[DFT-LDA] rhombohedral Ge3 Sn1 (#160), under biaxial strain of +1% in the (11-20) plane: density of states within about 0.2 eV of the Fermi level = 0.077 states/eV per atom
[DFT-LDA] monoclinic Cl6 Ir1 Ni1 (#5), uniaxial [100] strain of -1.5%: density of states within about 0.2 eV of the Fermi level = 0.537 states/eV per atom, spin polarisation near the Fermi level = 94.74 %, largest spin moment on one atom = 0.770 μB, energy relative to the unstrained cell = 0.998 meV/atom, uniaxial stress, positive in tension = -1.127 GPa
[DFT (PBEsol)] FeNiB2 (Amm2), +2.25% shear strain between [001] and [010]: density of states within about 0.2 eV of the Fermi level = 0.457 states/eV per atom, mean Fermi velocity = 3.002 10⁵ m/s, spin polarisation near the Fermi level = 5.84 %, largest spin moment on one atom = 0.942 μB, energy relative to the unstrained cell = 2.037 meV/atom, shear stress = 3.729 GPa
[DFT (PBE)] orthorhombic N5 Nb1 Ta4 (#38): density of states within about 0.2 eV of the Fermi level = 0.041 states/eV per atom
[DFT (PBE)] trigonal Cu1 Ga1 S1 Se1 (#156), uniaxial [0001] strain of -0.75%: density of states within about 0.2 eV of the Fermi level = 0.284 states/eV per atom, mean Fermi velocity = 2.461 10⁵ m/s, energy relative to the unstrained cell = 0.380 meV/atom, uniaxial stress, positive in tension = -0.715 GPa
[rev-vdW-DF2] SnMoS3Se (P3m1) (remark: doubtful): density of states within about 0.2 eV of the Fermi level = 0.200 states/eV per atom
[DFT (PBE)] orthorhombic Ge2 Ta1 Ti1 (#25), under biaxial strain of +1% in the (100) plane: density of states within about 0.2 eV of the Fermi level = 0.444 states/eV per atom, mean Fermi velocity = 5.797 10⁵ m/s
[WC] trigonal Co1 Ni1 Ru1 (#156), under biaxial strain of +3% in the (0001) plane: density of states within about 0.2 eV of the Fermi level = 1.494 states/eV per atom, mean Fermi velocity = 2.888 10⁵ m/s, spin polarisation near the Fermi level = -18.52 %, largest spin moment on one atom = 1.437 μB
[r2SCAN meta-GGA] CaFe2HfO6 (R32), at 6 GPa: density of states within about 0.2 eV of the Fermi level = 0.211 states/eV per atom, spin polarisation near the Fermi level = -37.01 %, largest spin moment on one atom = 2.750 μB
[DFT (PBE)] rhombohedral Hf1 N4 Nb3 (#166): density of states within about 0.2 eV of the Fermi level = 0.398 states/eV per atom
[DFT (PBEsol)] alpha-molybdenum disilicide (#139), at a pressure of 8 GPa: density of states within about 0.2 eV of the Fermi level = 0.084 states/eV per atom
[DFT (PBEsol)] tetragonal C2 Ge1 Sn3 (#119): density of states within about 0.2 eV of the Fermi level = 0.134 states/eV per atom